Crystal & Symmetry & Functional & Result \\
\hline
Y2ZrInN & P4/mmm & r2SCAN & electrons per atom (filled shells, In 5p) 2.5; band centre from the Fermi level (filled shells, In 5p) -2.02 eV; electrons per atom (filled shells, N 2p) 4.1; band centre from the Fermi level (filled shells, N 2p) -4.34 eV \\
SrBiO2(NO3) & Cm & r2SCAN & electrons per atom (filled shells, O 2p) 4.7; band centre from the valence band top (filled shells, O 2p) -3.29 eV \\
Y2SnN & R-3m & r2SCAN & electrons per atom (filled shells, Y 4d) 1.8; band centre from the Fermi level (filled shells, Y 4d) -2.64 eV; electrons per atom (filled shells, Sn 5s) 1.5; band centre from the Fermi level (filled shells, Sn 5s) -7.33 eV; electrons per atom (filled shells, Sn 5p) 2.8; band centre from the Fermi level (filled shells, Sn 5p) -2.32 eV \\
RbTl3Br8 & C2/m & r2SCAN+rVV10 & electrons per atom (filled shells, Rb 4p) 6.0; band centre from the valence band top (filled shells, Rb 4p) -9.37 eV; electrons per atom (filled shells, Tl 6s) 1.4; band centre from the valence band top (filled shells, Tl 6s) -4.67 eV; electrons per atom (filled shells, Tl 6p) 1.2; electrons per atom (filled shells, Br 4p) 5.3 \\
C7H4OBr2 & P2_1/m & r2SCAN+rVV10 & electrons per atom (filled shells, C 2p) 2.7; band centre from the valence band top (filled shells, C 2p) -5.62 eV; electrons per atom (filled shells, H 1s) 0.7; band centre from the valence band top (filled shells, H 1s) -5.99 eV; electrons per atom (filled shells, O 2p) 4.6; band centre from the valence band top (filled shells, O 2p) -3.32 eV \\
C22H20Ag2F6N4O6S2 & P-1 & r2SCAN+rVV10 & electrons per atom (filled shells, N 2p) 3.5; band centre from the valence band top (filled shells, N 2p) -4.47 eV; electrons per atom (filled shells, H 1s) 0.7; band centre from the valence band top (filled shells, H 1s) -5.60 eV; electrons per atom (filled shells, S 3p) 1.4; band centre from the valence band top (filled shells, S 3p) -6.77 eV \\
C6H5Cl2NaO4S & P2_1/c & r2SCAN+rVV10 & electrons per atom (filled shells, S 3p) 1.5; band centre from the valence band top (filled shells, S 3p) -6.65 eV; electrons per atom (filled shells, Cl 3p) 5.0; band centre from the valence band top (filled shells, Cl 3p) -2.86 eV \\
C14H8Cl2N2O4 & P-1 & r2SCAN+rVV10 & electrons per atom (filled shells, N 2p) 3.5; band centre from the valence band top (filled shells, N 2p) -4.89 eV; electrons per atom (filled shells, Cl 3p) 5.0; band centre from the valence band top (filled shells, Cl 3p) -3.25 eV \\
C2H7MnO8P & P2_1/c & r2SCAN+U+rVV10 & electrons per atom (filled shells, P 3p) 1.3; band centre from the valence band top (filled shells, P 3p) -6.54 eV; electrons per atom (filled shells, O 2p) 4.9; band centre from the valence band top (filled shells, O 2p) -4.64 eV \\
Ni2PdSn4 & R-3m & r2SCAN & electrons per atom (filled shells, Ni 3d) 8.9; band centre from the Fermi level (filled shells, Ni 3d) -2.07 eV; electrons per atom (filled shells, Pd 4d) 9.3; band centre from the Fermi level (filled shells, Pd 4d) -3.47 eV; electrons per atom (filled shells, Sn 5s) 1.5; band centre from the Fermi level (filled shells, Sn 5s) -7.52 eV \\
CeGa & Cmcm & r2SCAN & electrons per atom (filled shells, Ga 4p) 2.2; band centre from the Fermi level (filled shells, Ga 4p) -1.51 eV \\
Mg4Al3 & C2/m & r2SCAN & electrons per atom (filled shells, Al 3p) 2.9; band centre from the Fermi level (filled shells, Al 3p) -3.07 eV \\
Gd4Cu2O & I4/mmm & r2SCAN & electrons per atom (filled shells, O 2p) 4.8; band centre from the Fermi level (filled shells, O 2p) -5.72 eV \\
Ba2In2O5 & I-42m & r2SCAN & electrons per atom (filled shells, O 2p) 5.1; band centre from the valence band top (filled shells, O 2p) -1.38 eV \\
LaCuGa2 & Cmcm & r2SCAN & electrons per atom (filled shells, La 5d) 2.4; band centre from the Fermi level (filled shells, La 5d) -2.62 eV; electrons per atom (filled shells, La 4f) 0.2; band centre from the Fermi level (filled shells, La 4f) -1.77 eV; electrons per atom (filled shells, Cu 3d) 9.7; band centre from the Fermi level (filled shells, Cu 3d) -3.26 eV \\
Cs2Ga6Ge3S14 & P-3m1 & r2SCAN+rVV10 & electrons per atom (filled shells, Cs 5p) 6.0; band centre from the valence band top (filled shells, Cs 5p) -8.08 eV; electrons per atom (filled shells, Ga 4s) 1.0; band centre from the valence band top (filled shells, Ga 4s) -8.13 eV; electrons per atom (filled shells, Ga 4p) 1.7; electrons per atom (filled shells, Ge 4s) 1.5 \\
PdPt7Cu4 & P-3m1 & r2SCAN & electrons per atom (filled shells, Pd 4d) 9.2; band centre from the Fermi level (filled shells, Pd 4d) -2.60 eV; electrons per atom (filled shells, Pt 5d) 9.0; band centre from the Fermi level (filled shells, Pt 5d) -3.32 eV; electrons per atom (filled shells, Cu 3d) 9.8; band centre from the Fermi level (filled shells, Cu 3d) -2.29 eV \\
ScMg2ZrAg2Au2 & P-4m2 & r2SCAN & electrons per atom (filled shells, Au 5d) 9.6; band centre from the Fermi level (filled shells, Au 5d) -5.09 eV \\
Ca2RhCu3Ge4 & P-4m2 & r2SCAN & electrons per atom (filled shells, Ge 4p) 3.3; band centre from the Fermi level (filled shells, Ge 4p) -3.28 eV \\
YFeCoGe2 & I-4m2 & r2SCAN & electrons per atom (filled shells, Ge 4s) 1.4; band centre from the Fermi level (filled shells, Ge 4s) -9.53 eV; electrons per atom (filled shells, Ge 4p) 3.2; band centre from the Fermi level (filled shells, Ge 4p) -3.58 eV \\
Ca2Ge2Sb & P4/mbm & r2SCAN+rVV10 & electrons per atom (filled shells, Ge 4s) 1.6; band centre from the Fermi level (filled shells, Ge 4s) -8.34 eV; electrons per atom (filled shells, Ge 4p) 3.4; band centre from the Fermi level (filled shells, Ge 4p) -2.52 eV; electrons per atom (filled shells, Sb 5s) 1.8; band centre from the Fermi level (filled shells, Sb 5s) -9.20 eV \\
Sr2Ti6O11N2 & Cm & r2SCAN & electrons per atom (filled shells, Ti 3d) 2.0; band centre from the valence band top (filled shells, Ti 3d) -3.31 eV; electrons per atom (filled shells, O 2p) 5.0; band centre from the valence band top (filled shells, O 2p) -2.96 eV; electrons per atom (filled shells, N 2p) 4.1; band centre from the valence band top (filled shells, N 2p) -1.35 eV \\
PrScGe & I4/mmm & r2SCAN & electrons per atom (filled shells, Pr 5d) 2.2; band centre from the Fermi level (filled shells, Pr 5d) -1.58 eV; electrons per atom (filled shells, Sc 3d) 1.7; band centre from the Fermi level (filled shells, Sc 3d) -1.46 eV; electrons per atom (filled shells, Ge 4s) 1.4; band centre from the Fermi level (filled shells, Ge 4s) -8.24 eV \\
YMgAl4 & Immm & r2SCAN & electrons per atom (filled shells, Y 4d) 2.5; band centre from the Fermi level (filled shells, Y 4d) -2.05 eV; electrons per atom (filled shells, Al 3p) 2.4; band centre from the Fermi level (filled shells, Al 3p) -3.04 eV \\